Computed values

We ran r2SCAN+rVV10 on WF6 adsorbed on bare NiSi(010), in the setting Pnma, whose b is the shortest axis (coverage 0.89 per nm², intact) (remark: partly dissociated, with a bond stretched by over 18%; the thin slab distorts; the surface is metastable, as it has a lower form; at best metastable, as a reacted form is lower in r2SCAN+rVV10) and found that its deformation energy of the surface is 0.16 eV, its deformation energy of the adsorbate is 3.70 eV, its interaction energy of the deformed adsorbate and surface is -5.15 eV and its nonlocal dispersion term of the adsorption energy is -0.41 eV.
When SiMe2(NMe2)2 adsorbed on hydroxylated monoclinic HfO2(-111), with 2.3 terminal OH, 2.3 bridging OH and 2.3 H2O per nm² (coverage 0.76 per nm², intact) is calculated with r2SCAN+rVV10, the deformation energy of the surface is 0.27 eV, the deformation energy of the adsorbate is 0.12 eV, the interaction energy of the deformed adsorbate and surface is -1.31 eV and the nonlocal dispersion term of the adsorption energy is -0.60 eV.
When CH3 adsorbed on clean Si(100)-(2×2), primitive cell, buckled dimers (adsorbed as the whole molecule, 0.85 per square nanometre) is calculated with r2SCAN+rVV10, the deformation energy of the surface is 0.50 eV, the deformation energy of the adsorbate is 0.35 eV, the interaction energy of the deformed adsorbate and surface is -3.96 eV, the nonlocal dispersion term of the adsorption energy is -0.10 eV, the zero-point energy change on adsorption is 0.17 eV and the highest harmonic wavenumber of the adsorbate is 3112 cm-1.
When SiH3Cl adsorbed on OH-terminated amorphous SiO2 (4.1 OH nm⁻²) (adsorbed as the whole molecule, 0.69 per square nanometre) is calculated with r2SCAN+rVV10 (remark: one small patch, and a learned potential made the glass; the surface is metastable, as it has a lower form), the deformation energy of the surface is 0.02 eV, the deformation energy of the adsorbate is 0.02 eV, the interaction energy of the deformed adsorbate and surface is -0.59 eV, the nonlocal dispersion term of the adsorption energy is -0.24 eV, the zero-point energy change on adsorption is 0.03 eV and the highest harmonic wavenumber of the adsorbate is 2281 cm-1.
When H2S adsorbed on bare β-Si3N4(0001) (coverage 0.67 per nm², intact) is calculated with r2SCAN+rVV10 (remark: the surface is metastable, as it has a lower form; at best metastable, as a reacted form is lower in r2SCAN+rVV10), the deformation energy of the surface is 0.25 eV, the deformation energy of the adsorbate is 0.00 eV, the interaction energy of the deformed adsorbate and surface is -1.78 eV, the nonlocal dispersion term of the adsorption energy is -0.18 eV, the zero-point energy change on adsorption is 0.12 eV and the highest harmonic wavenumber of the adsorbate is 2667 cm-1.
When InCl3 adsorbed on the hydroxylated anatase TiO2 (001) surface (4.7 terminal OH nm⁻²) (adsorbed as the whole molecule, 0.78 per square nanometre) is calculated with r2SCAN+rVV10 (remark: the real surface's reconstruction is left out), the deformation energy of the surface is 0.42 eV, the deformation energy of the adsorbate is 0.24 eV, the interaction energy of the deformed adsorbate and surface is -2.40 eV, the nonlocal dispersion term of the adsorption energy is -0.29 eV, the zero-point energy change on adsorption is 0.02 eV and the highest harmonic wavenumber of the adsorbate is 353 cm-1.
When atomic O adsorbed on fluorinated α-Al2O3(1-102), with 8.2 terminal F and 8.2 bridging F per nm² (coverage 0.82 per nm²) is calculated with r2SCAN+rVV10 (remark: the gap nearly closes, so it's sensitive to the cell and method; the surface is metastable, as it has a lower form; a bond of the surface opens), the deformation energy of the surface is 8.42 eV, the interaction energy of the deformed adsorbate and surface is -9.13 eV, the nonlocal dispersion term of the adsorption energy is -0.02 eV, the zero-point energy change on adsorption is 0.11 eV and the highest harmonic wavenumber of the adsorbate is 859 cm-1.
We ran r2SCAN+rVV10 on Ru(acac)3 adsorbed on W(110), with half a layer of O in threefold hollows (2×1) (coverage 0.59 per nm², intact) (remark: partly dissociated, with a bond stretched by over 18%) and found that its deformation energy of the surface is 0.41 eV, its deformation energy of the adsorbate is 3.49 eV, its interaction energy of the deformed adsorbate and surface is -6.29 eV and its nonlocal dispersion term of the adsorption energy is -1.72 eV.